Calculated properties

## a-InGaZnO4 cooled at a rate of 270 × 10¹² K/s, O atom (bonded to 2 In, 1 Ga and 1 Zn at 1.89 to 2.33 Å), no defects, quench #4
r2SCAN with semicore states results
remark: such values missed their lab check; a learned potential made the glass
C_Q(¹⁷O): 3.13 MHz